First-principles data

| formula | space group | system | method | remark | result |
|---|---|---|---|---|---|
| baddeleyite-type HfO2 | - | complex formed by a Si dopant on a Hf site and N in an interstitial position, charge +2, spin 1/2, about C1 symmetry, nucleus: O with 1 N at 1.32 Å and 3 Hf at 2.26 to 2.74 Å, 1.32 Å from the atom with the most spin | r²SCAN on HSE06 geometries | - | oxygen-17 quadrupole coupling constant (QCC) -13.1 MHz; spin density integrated over the atom's Voronoi cell 0.128 electrons |
| excess In atom in non-crystalline In2O3 | - | Fermi level at mid-gap | HSE06 on r²SCAN geometries | not checked against measurements; a learned potential made the glass | most stable charge state 3 e |
| C | Fd-3m | vacancy of C next to interstitial H, net spin 1 μB at charge 0 and 2 μB at charge -1 | r2SCAN | may be a broken-symmetry spin state | mass-weighted displacement ΔQ between charge states 0 and -1 0.33 amu^½ Å; maximum ionic displacement between the 0 and -1 charge states 0.05 Å |
| Mg-substituted perovskite SrZrO3 (1 Mg on Sr sites per 8 formula units) | - | stress-free, space group Pm, pseudocubic axes a ≤ b ≤ c | r²SCAN+rVV10 | not checked against measurements; the cell is polar, so this may be a frozen ferroelectric's response; includes local shifts around the defects | point-charge polarization with formal ionic charges 15.3 μC/cm2 |